Computed values

[DFT (PBEsol)] MgMn2Se2Te (Imm2) (remark: not the ground state): V/N = 27 Å³ per atom